Calculated properties

According to rev-vdW-DF2, the dissociation step *CCCC → *CCC + *C on the (111) facet of Ir (remark: not checked against measurements) has a ΔE$_{r}$ (each adsorbed species calculated separately) of -0.44 eV. At the rev-vdW-DF2 level, the surface reaction CH$_{2}$OH_ads → CH$_{2}$_ads + OH_ads on Mo$_{3}$Si(110), Si termination (remark: not checked against measurements) shows a ΔE$_{r}$ (each adsorbed species calculated separately) of -0.77 eV. According to RPBE//rev-vdW-DF2, the surface reaction CCHCHCHC* + O* ⟶ CCHCCHC* + OH* on the Ru(0001) slab (remark: not checked against measurements) has a ΔE$_{r}$ (each adsorbed species calculated separately) of 1.36 eV. At the r²SCAN+rVV10 level, the reaction Hf(NMe2)4 → C8H23HfN4* + H* (by C-H scission; Hf(NMe2)4 = tetrakis(dimethylamido)hafnium) at a full inhibitor layer of butanal (bound by butanal → C4H7O* + H*; 3.8 per nm²), less one molecule per cell, on clean C54-TiSi$_{2}$(001) (1.57 nm² cell) (remark: not checked against measurements; a product has no bond to the surface, and might desorb; the inhibitors move aside, over an unknown barrier; the slab has a lower form) shows a reaction energy from the separated reactants to the adsorbed products of 0.13 eV. At the rev-vdW-DF2 level, CH$_{2}$OH* → CHOH* + H* on the N-terminated ε-TaN(10$\bar{1}$1) surface (remark: not checked against measurements) shows a ΔE$_{r}$ (each adsorbed species calculated separately) of -0.54 eV. At the optB88-vdW//rev-vdW-DF2 level, the elementary step CH$_{3}$C(CH$_{3}$)OH* + * → CH$_{3}$C(CH$_{3}$)O* + H* on Rh(111) (remark: not checked against measurements) shows a ΔE$_{r}$ (each adsorbed species calculated separately) of -0.24 eV. At the rev-vdW-DF2 level, the bimolecular surface reaction of Al(CH$_{3}$)$_{3}$I and MoO$_{2}$I adsorbates to Al(CH$_{3}$)$_{2}$I and MoO$_{2}$(CH$_{3}$)I adsorbates on the (321) face of molybdenum (remark: this method puts whole depositions too far uphill) shows a ΔE$_{r}$ (each adsorbed species calculated separately) of -1.34 eV. At the rev-vdW-DF2//r²SCAN+rVV10 level, the reaction O-H* + Ru(EtCp)(dmpd) → O-Ru(dmpd)* + EtCpH (Ru(EtCp)(dmpd) = (2,4-dimethylpentadienyl)(ethylcyclopentadienyl)ruthenium) on Cu$_{2}$O(100) with bridging OH at an areal density of 5.6/nm², standing in for copper's native oxide (1.43 nm² cell) (remark: not checked against measurements) shows a reaction energy from the separated reactants to the adsorbed products of 0.35 eV, an E(separated products) − E(separated reactants) of 1.49 eV, a reaction energy between isolated reactants and isolated products, surface annealed of 1.17 eV and a gaseous product desorption energy of 1.14 eV. According to r²SCAN+rVV10//rev-vdW-DF2, the surface reaction SiClN(CH$_{3}$)$_{2}$_ads → N(CH$_{3}$)$_{2}$_ads + SiCl_ads on CoSi$_{2}$(111), Si termination (remark: not checked against measurements) has a ΔE$_{r}$ (each adsorbed species calculated separately) of -0.16 eV. At the optB88-vdW//r²SCAN+rVV10 level, the reaction Cl* + AsH3 → AsH2* + HCl on Si$_{0.5}$Ge$_{0.5}$(100)-(2×1) with the dangling bond of each dimer atom saturated by one Cl (1.22 nm² cell) (remark: not checked against measurements; one random arrangement of the alloy) shows a reaction energy from the separated reactants to the adsorbed products of 0.23 eV, an E(separated products) − E(separated reactants) of 0.25 eV and a gaseous product desorption energy of 0.02 eV. According to rev-vdW-DF2//r²SCAN+rVV10, the reaction O-H* + SiMe3(NMe2) → O-SiMe3* + HNMe2 (SiMe3(NMe2) = (dimethylamino)trimethylsilane) on amorphous HfO$_{2}$ with 6.7 OH per 100 Å² of surface (1.19 nm² cell) (remark: not checked against measurements; one patch of a glass that a learned potential made; other bonds change too) has an E(separated products) − E(separated reactants) of -0.47 eV and a gaseous product desorption energy of 0.51 eV. At the rev-vdW-DF2//r²SCAN+rVV10 level, the reaction Sb (adatom) + Si (top layer) → Sb (top layer) + Si (adatom) (an adatom's exchange into the top layer) on 2×1 reconstruction of the clean Si(001) surface (2.36 nm² cell) (remark: not checked against measurements; a bare dimer is flat rather than buckled in some state) shows a reaction energy for forming the product at the most favorable site found of -0.28 eV. According to HSE06-D3(BJ)//r²SCAN+rVV10, the etch step *GaCl2 + *N + HF(g) + HF(g) → *GaCl2-F + *N-H + HF(g) (HF splitting its H-F bond over GaCl2 and N, with a second HF as the proton's relay) on GaN(0001), with three Cl for every four top Ga atoms (1.05 nm² cell) (remark: not checked against measurements; other bonds change too; the polar slab has an unscreened field; the product isn't quite the equation's) has an energy of reaction between the separated reactants and the separated products of 0.76 eV and a reaction energy to the adsorbed products, referenced to the separated reactants, excluding desorption of 0.73 eV. According to RPBE//rev-vdW-DF2, the reaction AlH(N(CH3)3)* → AlH* + N(CH3)3* on Al/Ni-terminated NiAl(110) (remark: this method puts whole depositions too far uphill) has a ΔE$_{r}$ (each adsorbed species calculated separately) of 0.22 eV. According to rev-vdW-DF2, CH$_{3}$CCH* → CH$_{2}$CCH* + H* on the Al-terminated θ-CuAl$_{2}$(001) surface (remark: not checked against measurements) has a ΔE$_{r}$ (each adsorbed species calculated separately) of 0.21 eV. At the optB88-vdW//rev-vdW-DF2 level, the reaction Al(CH3CH(CH2)CH3)2(EtCp)* → Al(CH3CH(CH2)CH3)(EtCp)* + CH3CH(CH2)CH3* on Al/Co-terminated CoAl(110) (remark: this method puts whole depositions too far uphill; the program warned about an electronic state) shows a ΔE$_{r}$ (each adsorbed species calculated separately) of -0.45 eV. At the r²SCAN+rVV10//rev-vdW-DF2 level, the reaction CH4* → CH3* + H* on Mo/N-terminated β-Mo2N(001) (remark: not checked against measurements) shows a ΔE$_{r}$ (each adsorbed species calculated separately) of -0.05 eV. According to rev-vdW-DF2//r²SCAN+rVV10, the reaction O-H* + SiH2(NEt2)2 → O-SiH2(NEt2)* + HNEt2 (SiH2(NEt2)2 = bis(diethylamino)silane) at a full inhibitor layer of (dimethylamino)trimethylsilane (bound by SiMe3(NMe2) + H* → SiC3H9* + C2H7N; 0.7 per nm²) on methylated amorphous SiO2 (a model of SiOCH), with 2.8 Si-CH3 and 1.4 OH per nm² (1.45 nm² cell) (remark: not checked against measurements; one patch of a glass that a learned potential made; the by-product is still bonded; the slab may have a lower form) has a ΔE (separated reactants → intermediate with by-product still attached) of -0.59 eV. At the RPBE//r²SCAN+rVV10 level, the reaction C2H4(g) → C2H4* (addition to dangling bonds; one C atom bonds to each site) at two top atoms that surface each other across a trough (bare Si and bare C) on otherwise H-covered 4H-SiC(11-20) (1.07 nm² cell) (remark: not checked against measurements) shows a product energy referenced to the separated reactants of -2.61 eV. According to rev-vdW-DF2//r²SCAN+rVV10, the etch step *Ti + *OH + HF(g) + NH3(g) → *Ti-F + H2O(g) + NH3(g) (HF turning OH into H2O, with NH3 as the proton's relay) on hydroxylated anatase TiO$_{2}$(001) surface with 4.7 terminal OH per square nanometre (1.28 nm² cell) (remark: not checked against measurements; the product is barely a minimum) has a reaction energy to the adsorbed products, referenced to the separated reactants, excluding desorption of -1.43 eV and a total desorption energy of both volatile products of 1.05 eV. According to RPBE//rev-vdW-DF2, the step CpTiCl3 + Al(CH$_{3}$)$_{2}$ → CpTiCl2 + Al(CH$_{3}$)$_{2}$Cl with all species adsorbed on the Al-terminated Al$_{3}$Ti(110) facet (remark: this method puts whole depositions too far uphill; an adsorbate has partly split) has a ΔE$_{r}$ (each adsorbed species calculated separately) of -0.28 eV. At the rev-vdW-DF2//r²SCAN+rVV10 level, the etch step *WOCl + *Cl → WOCl2(g) (the W is an adatom, and takes Cl from the terrace) on W(110) with 3.5×10¹⁴ Cl/cm² on its terrace (1.13 nm² cell) (remark: not checked against measurements) shows a reaction energy with the products still adsorbed of 1.07 eV and a reaction energy to the most stable adsorbed product state found of 0.76 eV. According to rev-vdW-DF2 on r²SCAN+rVV10 geometries, the reaction Si-N + HCl → Si-Cl + H-N of one molecule with one Si-N bond in H-containing amorphous SiOCN (11 at.% H, simulated as Si$_{40}$O$_{40}$N$_{18}$C$_{10}$H$_{14}$) (at one 1.72 Å bond picked as typical, with the attacked Si bonded to 2 O and 2 N, and the leaving N to 3 Si at angles of 122° and 127° to the bond) (remark: the same calculation in r2SCAN+rVV10 missed its lab check on reaction energies; the glass is a bond-switching model; the attacked bond doesn't fully break) has a ΔE$_{rxn}$ (vs. free molecule + empty glass, negative = favourable) of 1.19 eV. According to RPBE//r²SCAN+rVV10, the reaction CF3COOH → O2CCF3* + H* (with the H going to the surface's N) on clean TiN(100) surface (1.16 nm² cell) (remark: not checked against measurements) has a reaction energy from the separated reactants to the adsorbed products of -0.94 eV.